DFT results

When BiSc7S5 in Cmcm, no. 63 is calculated with r2SCAN+rVV10, the magnetic moment is 0.00 μB per atom.

When PbFeO(BO3) in Pnma is calculated with r2SCAN+rVV10, the magnetic moment is 0.00 μB per atom.

We ran r²SCAN on PmBi2 in Pnma (remark: 4f moments left out) and found that its magnetic moment is 0.00 μB per atom.

We ran r²SCAN on Ca2Pd3Au in R-3m, no. 166 and found that its magnetic moment is 0.00 μB per atom.

We ran r2SCAN+rVV10 on SrHgPb in P63mc, no. 186 and found that its magnetic moment is 0.00 μB per atom.

When ScSb15Br48 in Cm, no. 8 is calculated with HSE06+D3, the magnetic moment is 0.00 μB per atom.

When CoCu3Al4 in P4/mmm, no. 123 is calculated with r²SCAN, the magnetic moment is 0.00 μB per atom.

When Ca2VPt7P3 in I-4m2, no. 119 is calculated with r²SCAN (remark: the magnetic order is undecided), the magnetic moment is 0.00 μB per atom.

When Ba3SrLa8F32 in P1, no. 1 is calculated with PBE0, the magnetic moment is 0.00 μB per atom.

When CuScSnS3 in Cmc21, no. 36 is calculated with r²SCAN, the magnetic moment is 0.00 μB per atom.

When Ni7RhSi16 in Fm-3m, no. 225 is calculated with r²SCAN, the magnetic moment is 0.00 μB per atom.

When Ca2TeS in I-42d, no. 122 is calculated with r2SCAN+rVV10, the magnetic moment is 0.00 μB per atom.

We ran r²SCAN on LiBaLuS3 in C2/m, no. 12 and found that its magnetic moment is 0.00 μB per atom.

We ran r²SCAN on TiNb2N in P4/nmm, no. 129 and found that its magnetic moment is 0.00 μB per atom.

When Hf2SiAs2Te in P-4m2, no. 115 is calculated with r²SCAN, the magnetic moment is 0.00 μB per atom.

When Dy2SeS in R-3m, no. 166 is calculated with r²SCAN (remark: 4f moments left out), the magnetic moment is 0.00 μB per atom.

We ran r2SCAN+rVV10 on Sc2BiSe in P63/mmc and found that its magnetic moment is 0.00 μB per atom.

We ran r²SCAN on PdTl2 in I4/mcm and found that its magnetic moment is 0.00 μB per atom.

When BaBi2 in P21/m is calculated with r2SCAN+rVV10, the magnetic moment is 0.00 μB per atom.

When Tc3NiP4 in Pm, no. 6 is calculated with LDA, the magnetic moment is 0.00 μB per atom.

When chalcopyrite MgGeAs2 is calculated with r2SCANh, the magnetic moment is 0.00 μB per atom.

We ran r²SCAN on B2 TiNi in Pm-3m and found that its magnetic moment is 0.00 μB per atom.

We ran r2SCAN+rVV10 on CdTi6N4 in Cmcm, no. 63 and found that its magnetic moment is 0.00 μB per atom.

We ran HSE06+D3 on CuGeAsTe in R3m, no. 160 and found that its magnetic moment is 0.00 μB per atom.